At the DLPNO-CCSD(T)/CBS//B3LYP-D4 plus ωB97M-V/SMD solvation level, HCl + Sn(OH)₃(NHSn(OH)₃) → Sn(OH)₃(NH₂) + SnCl(OH)₃ (in water) (undissociated molecules at 1 mol/L in pure water, no explicit solvent) (remark: checked against only a few measurements) shows a change in Gibbs energy on reaction at 25 °C of -67.9 kJ/mol. According to RPBE//rev-vdW-DF2, the reaction cyclo[CCCHCHCHCH]* → CHCHCHCCCH* on Si-terminated hexagonal MoSi2(10-11) (remark: not checked against measurements) has a reaction energy with each species adsorbed separately of 0.75 eV. According to HSE06, Mn_La in hexagonal La₂O₃ (space group P3̄m1) (net spin 3 μB at charge +1 and 4 μB at charge 0, in a metastable form at charge +1) (remark: one charge is never the lowest (negative U); may be a broken-symmetry spin state; the host also self-traps holes; such energies were too low in their lab check) has a vertical photoionisation energy for hole release from charge state +1 of 1.77 eV. At the LC-ωPBE-D3(BJ)/SMD//B3LYP-D4 level, the wet-etch step in which H₃PO₄ in water breaks the In-O bond of the In₂O₃ cluster model In(OH)F(H₂O)-OIn(OH)₂(H₂O) (3 further explicit waters, etchant at 1 mol/L, a path on which the metal first binds the new group) (remark: this method missed its lab check; the metal has fewer neighbors than in many solids, so may react far more easily than its film; the metal may hold too few waters; ωB97M-V's barriers on metals are below measured ones; forms with a further bridge, which can be much lower, were left out) shows a largest free energy barrier at 25 °C measured from the reactants or any preceding minimum of 43.6 kJ/mol and a log10 of the Eyring rate constant per bond (s⁻¹) at 25 °C and 1 M etchant of 5.2. At the binary-encounter-Bethe (BEB) theory on Hartree-Fock orbitals with an ωB97M-V threshold level, gaseous P(CF3)3 (name: tris(trifluoromethyl)phosphine) (remark: not checked against measurements) shows a maximum total ionisation cross section by electron impact of 14.3 Å² and an electron energy at the ionization cross section maximum of 120 eV. At the LAK on r²SCAN geometries level, an O atom (bonded to 3 In at 2.00 to 2.10 Å) in amorphous InGaZnO4 (cooled at 270 K/ps) (defect-free, quenched sample 3) (remark: such values missed their lab check; a learned potential made the glass) shows a C_Q(¹⁷O) of 5.69 MHz. At the RPBE level, the FCC Cu (111) / P3̄m1 Pt₂Al₃ (112̄0) heterostructure (listed from the bottom up, matched at 20:3 surface cells, strained by up to 1.1%, each crystal's close-packed rows turned from the last one's by 14°) (remark: the same calculation in r2SCAN missed its lab check; an idealized interface) shows an adhesion work of Pt₂Al₃ atop Cu of 1.78 J/m2. At the optB88-vdW//r²SCAN+rVV10 level, the reaction OH* + iPrOH → OiPr* + H2O (iPrOH = isopropanol) on amorphous HfO2 with 6.7 OH per nm² (1.19 nm² cell) (remark: r2SCAN+rVV10 missed its lab check on barriers; one patch of a glass that a learned potential made) shows an activation energy E_a referenced to the adsorbed state of 0.57 eV and an apparent barrier (transition state vs. separated reactants) of -0.68 eV.